PBE+D3(BJ) gives NbMoSe3Te (P3m1) a density of states within about 0.2 eV of the Fermi level of 0.677 states/eV per atom. PBE predicts that rhombohedral Mo₃Zr₂N₅ (R3̄m, #166) has a density of states within about 0.2 eV of the Fermi level of 0.513 states/eV per atom. PW91 gives monoclinic Sn₄SSe₂Te (Pm, #6) (constrained to the Ge₄SSe₂Te lattice) (remark: doubtful) a density of states within about 0.2 eV of the Fermi level of 0.064 states/eV per atom. LDA gives trigonal ZrTe₂ (P3̄m1, #164) ((0001) biaxial strain, ε = +1.5%) a density of states within about 0.2 eV of the Fermi level of 0.323 states/eV per atom, a mean Fermi velocity of 5.147 10⁵ m/s, an energy relative to the unstrained cell of 3.572 meV/atom and a mean in-plane stress, positive in tension of 1.335 GPa. PBEsol predicts that rhombohedral HgIn (R3̄m, #166) has a density of states within about 0.2 eV of the Fermi level of 0.404 states/eV per atom and a mean Fermi velocity of 13.24 10⁵ m/s. LDA gives Heusler Ru₂FeSi (constrained to the Ru₂GeSi lattice) (remark: doubtful) a density of states within about 0.2 eV of the Fermi level of 0.873 states/eV per atom. WC predicts that rhombohedral Co₃NiSi₄ (R3, #146) ((0001) biaxial strain, ε = +3%) has a density of states within about 0.2 eV of the Fermi level of 0.403 states/eV per atom, an energy relative to the unstrained cell of 24.79 meV/atom and a mean in-plane stress, positive in tension of 11.72 GPa. RPBE predicts that orthorhombic PbRuS₄ (Cmmm, #65) has a density of states within about 0.2 eV of the Fermi level of 0.987 states/eV per atom. r2SCAN predicts that orthorhombic AgNiCu₂Al₄ (Pmmm, #47) has a density of states within about 0.2 eV of the Fermi level of 0.192 states/eV per atom. PBEsol predicts that Ga2TeS (R-3m) (on the lattice of Hg2TeS) has a density of states within about 0.2 eV of the Fermi level of 0.505 states/eV per atom and a mean Fermi velocity of 7.319 10⁵ m/s. LDA gives Gd3AlC (Pm-3m) (+0.5% biaxial strain in the (001) plane) a density of states within about 0.2 eV of the Fermi level of 0.526 states/eV per atom, a spin polarisation near the Fermi level of -18.22 % and a largest spin moment on one atom of 6.953 μB. PBEsol gives cubic Sn₂RuTaO₆ (Fm3̄m, #225) a density of states within about 0.2 eV of the Fermi level of 0.351 states/eV per atom, a spin polarisation near the Fermi level of -48.06 % and a largest spin moment on one atom of 0.648 μB. LDA gives hexagonal MoReS₄ (P6̄m2, #187) a density of states within about 0.2 eV of the Fermi level of 0.612 states/eV per atom and a largest spin moment on one atom of 0.000 μB. PBE gives cubic VMn (Pm3̄m, #221) (remark: doubtful) a density of states within about 0.2 eV of the Fermi level of 0.361 states/eV per atom. LAK predicts that breithauptite (NiSb) (P6₃/mmc, #194) (uniaxial [0001] strain of +2%) has a density of states within about 0.2 eV of the Fermi level of 0.450 states/eV per atom, a mean Fermi velocity of 6.634 10⁵ m/s, an energy relative to the unstrained cell of 3.323 meV/atom and a uniaxial stress, positive in tension of 2.796 GPa. PBEsol predicts that tetragonal ZnIn₂SiO₆ (P4/mmm, #123) has a density of states within about 0.2 eV of the Fermi level of 0.133 states/eV per atom.